PuGe3 (Pm-3m): calculated and measured properties

Density. Experiment gives 10.07 g/cm³ (AuCu3 type, X-ray). Calculations give 9.94 g/cm³ with r2SCAN meta-GGA.